Simulation summary

Q: What does r²SCAN give for BaCeNi2P2 (space group No. 164)?
A: The density is 6.42 g/cm³, the energy above competing phases is 53 meV/atom, the cohesive energy is 4.77 eV/atom and the states at Fermi level is 0.47 per eV per atom.

Task: estimate the GGA-PBE result for Zr3SnH (space group No. 221).
Answer: net magnetic moment 0.00 μB per atom